Computed values

| Formula | Symmetry | System | experiment | Functional | Remark | Result |
|---|---|---|---|---|---|---|
| tetragonal AlZnY$_4$ | P4/mmm | - | - | PBEsol | - | formation energy -0.2 eV per atom |
| hexagonal NbHfN$_2$ | P-6m2 | Bi atom occupying a Nb lattice site (Bi$_\text{Nb}$) (site 1 of 2), site fraction 1/12 | - | r2SCAN | - | substitution energy 6.6 eV |
| tetragonal Pd$_5$Hf$_3$ | P4/mmm | Zn atom occupying a Pd lattice site (Zn$_\text{Pd}$) (site 2 of 3), site fraction 1/20 | - | r2SCAN | - | substitution energy 0.7 eV |
| tetragonal Cu$_2$SiTe$_4$ | P-42m | Ag atom occupying a Cu lattice site (Ag$_\text{Cu}$), site fraction 1/8 | - | r2SCAN | - | lattice constant c 5.498 Å; mean distance from the doped site to its 4 nearest neighbours 2.740 Å; change in volume per atom 1.597 % |
| trigonal Rh$_9$Ta$_2$Pu | P-3m1 | - | - | HSE06 | doubtful: it includes the strain energy of another functional's geometry | energy of mixing from PuRh3 and TaRh3 in the Pm-3m structure -246.4 meV/atom |
| monoclinic MnMgRbCl$_6$(100) | C2 | film thickness 6.5 Å | - | PBEsol | - | net magnetic moment 0.4 μB per atom |
| orthorhombic Al$_2$Ga$_3$B$_3$P$_8$ | P222 | - | - | r2SCAN | - | lattice constant a 5.064 Å; lattice constant b 5.092 Å; lattice constant c 10.44 Å; density 3.353 g/cm³; mean distance to the nearest neighbour 2.132 Å; mean distance from Ga to its 4 nearest neighbours 2.325 Å |
| ZnAlAsS | R3m | Hg substituting for Al, 1 in 16 | - | r2SCAN | - | lattice constant a 3.935 Å; lattice constant c 19.18 Å; mean distance from the doped site to its 4 nearest neighbours 2.575 Å; change in volume per atom 0.739 % |
| Ni3Si | Pm-3m | Be substituting for Ni, 1 in 24 | - | r2SCAN | - | density of states within about 0.4 eV of the Fermi level 0.449 states/eV per atom |
| tetragonal AlZn$_3$Pd$_4$Sr$_2$ | P-4m2 | neutral Zn monovacancy (V$_\text{Zn}$) (5-fold site), 30 atoms per supercell | - | r2SCAN+rVV10 | - | density of states within about 0.4 eV of the Fermi level 0.356 states/eV per atom |
| tetragonal Ir$_5$Cr$_4$V | P4/mmm | - | - | MACE-MPA-0 (machine-learned potential) | - | elastic constant C44 169.2 GPa; Poisson's ratio (Hill average) 0.246 |
| tetragonal Zn$_{10}$Ti$_7$ZrHf$_2$ | I4mm | - | - | HSE06 | doubtful: it includes the strain energy of another functional's geometry | energy of mixing from HfZr4Zn5 and HfTi4Zn5 in the P4/mmm structure 4.926 meV/atom |
| Zr2AgAl | P4/mmm | neutral Al vacancy, 32-atom cell | - | PBEsol | - | density of states within about 0.4 eV of the Fermi level 0.800 states/eV per atom |
| orthorhombic GaCu$_2$Ca$_2$(100) | Immm | film thickness 4.2 Å | - | LDA | - | density of states within about 0.2 eV of the Fermi level 0.662 states/eV per atom |
| tetragonal MnSr$_2$O$_3$F | P4/nmm | K atom occupying a Sr lattice site (K$_\text{Sr}$) (next to 5 F and 4 O), dopant: K, 25% | - | MS-B86bl | not the ground state | density of states within about 0.4 eV of the Fermi level 0.119 states/eV per atom; spin polarisation near the Fermi level 96.73 %; net spin moment of the cell 7 μB; largest spin moment on one atom 3.368 μB |
| rhombohedral WIn$_2$TlO$_3$F$_3$ | R3 | - | - | HSE06 | - | median energy of the optical transitions 6.606 eV |
| tetragonal TaInO$_4$ | I4$_1$md | neutral O monovacancy (V$_\text{O}$) (next to 2 In and 1 Ta), 24 atoms per supercell | - | PBEsol | - | median energy of the optical transitions 5.814 eV |
| tetragonal Bi$_4$PdRh | P4/mmm | Cd atom occupying a Bi lattice site (Cd$_\text{Bi}$), site fraction 1/16 | - | r2SCAN | - | substitution energy 0.2 eV |
| monoclinic RhSbO$_4$ | P2$_1$/c | Ti atom occupying a Sb lattice site (Ti$_\text{Sb}$), dopant: Ti, 25% | - | PBEsol | doubtful | net spin moment of the cell 0.141 μB; largest spin moment on one atom 0.044 μB |
| cubic PdSe$_2$ | - | Be atom occupying a Pd lattice site (Be$_\text{Pd}$), site fraction 1/8 | - | r2SCAN | - | lattice constant a 6.204 Å; mean distance from the doped site to its 6 nearest neighbours 2.524 Å; change in volume per atom -1.544 % |
| monoclinic Al$_3$InMg$_2$O$_8$ | C2/m | Co atom occupying an Al lattice site (Co$_\text{Al}$) (4-fold site), site fraction 1/6 | - | r2SCAN | - | substitution energy 5.6 eV |
| monoclinic InSc$_2$Y$_3$N$_6$ | Cm | - | - | GW (G₀W₀@PBE) | - | calculated widest gap near the Fermi level 1.257 eV; calculated gap between filled and empty levels 1.257 eV |
| Hf10In3Sb3 | P-62m | Sn substituting for In, 1 in 6 | - | r2SCAN | - | substitution energy -0.4 eV |
| monoclinic Pb$_4$MgS$_4$Se(110) | C2/m | film thickness 11.6 Å | - | TASK | - | ionization potential 4.8 eV |
| cubic ReTl$_2$Cl$_6$(111) | Fm-3m | film thickness 11.2 Å | - | BLYP | not the ground state | electron affinity 4.4 eV |
| wurtzite GaP | P6$_3$mc | Se atom occupying a Ga lattice site (Se$_\text{Ga}$), dopant: Se, 6.25% | - | PBEsol | - | net spin moment of the cell 1 μB; largest spin moment on one atom 0.220 μB |
| BaGaP₂O₈ | No. 12 | neutral vacancy on the O sublattice (site 2 of 3), 36-atom supercell, elemental reference states | - | HSE06 | doubtful: it includes the strain energy of another functional's geometry | formation energy -2.8 eV |
| tetragonal Ni$_5$CoS$_8$ | I-4m2 | neutral interstitial S (S$_\text{i}$), 28 atoms per supercell | - | r2SCAN+rVV10 | - | density of states within about 0.4 eV of the Fermi level 0.534 states/eV per atom |
| Sn5Se6 | C2/m | In substituting for Sn (site 3 of 3), 5% In | - | rev-vdW-DF2 | - | density of states within about 0.4 eV of the Fermi level 0.439 states/eV per atom |
| hexagonal FeNb$_6$As$_2$(10-10) | P-62m | film thickness 12.2 Å | - | r2SCAN+rVV10 | - | work function 4.2 eV |
| Mg2SiO4 | I-42d | - | Mg2SiO4 (forsterite, Pnma): band gap 8.4 eV (single crystal) | v2-sregTM | - | calculated widest gap near the Fermi level 4.511 eV; calculated gap between filled and empty levels 4.511 eV |
| Cu2NiSnO4 | P2/m | neutral O interstitial, 32-atom cell | - | PBEsol+DMFT | - | largest lasting moment of a d shell in the paramagnet 1.873 μB; largest instantaneous moment of a d shell 1.909 μB |